Calculated properties

[r2SCAN+D3(BJ)] S6SnTiZr (R3, No. 146), atomically thin sheet, 1L (remark: doubtful): energy of formation = -1.20 eV per atom
[r2SCAN+D3(BJ)] Br2SeSr2 (R-3m, No. 166): energy of formation = -2.51 eV per atom
[PET-OMat-S (machine-learned potential)] Ta4Mo (R-3m): energy of formation = -0.07 eV per atom
[HSE] MgSeTe3Zn3 (Cm, No. 8): energy of formation = -0.76 eV per atom
[r2SCAN+SOC] PtSn6Sr2 (P-3m1, No. 164): energy of formation = -0.50 eV per atom
[MS1] Ti5IrGa2 (I4/mmm) (remark: doubtful: it includes the strain energy of another functional's geometry): energy of formation = -0.54 eV per atom
[rVV10] S10Ta2W3 (Cm, No. 8), atomically thin sheet, 1L: energy of formation = -0.90 eV per atom
[PET-OMat-S (machine-learned potential)] MoNi2Si3 (R3m, No. 160): energy of formation = -0.21 eV per atom
[MACE-MPA-0 (machine-learned potential)] ScNbO4 (C2/m): energy of formation = -3.19 eV per atom
[r²SCAN] As2Nb3P (Imm2, No. 44): energy of formation = -0.90 eV per atom
[r2SCAN+SOC] Ag6Hf3TiZr2 (Cmm2, No. 35): energy of formation = -0.10 eV per atom
[SevenNet-0 (machine-learned potential)] Ba4Ge2O (P21/m, No. 11): energy of formation = -1.09 eV per atom
[PET-OMAD-S (machine-learned potential)] Cs4RbCuSb2 (R-3m): energy of formation = -0.34 eV per atom
[r2SCAN+D4+SOC] AsCuTe3 (Cmc21, No. 36) (remark: doubtful: it includes the strain energy of another functional's geometry): energy of formation = 0.03 eV per atom
[HSE] GeNi2Pt6Si7Sr4 (I-42m, No. 121): energy of formation = -0.86 eV per atom
[r²SCAN] Ca4F2O3 (C2/m, No. 12): energy of formation = -3.49 eV per atom